Simulation summary

crystal & space group & system & method & remark & surface energy per unit area [J m-2] \\
\hline
TaIr₃(0001) surface & R3̄m & slab thickness = 4.5 Å & DFT-LDA & doubtful: it includes the strain energy of another functional's geometry & 3.41 \\
Ga₅P₃As₂(100) surface & C2 & slab thickness = 17.5 Å & PET-OMat-S (machine-learned potential) & - & 0.98 \\